Crystal, Space group, Method, Remark, Formation energy referenced to the Pmm2 phases of La₂PtCu₃ and La₂PtAg₃ [meV/atom]
orthorhombic Ag₅CuPt₂La₄, No. 42, rev-vdW-DF2, doubtful: it includes the strain energy of another functional's geometry, 15.18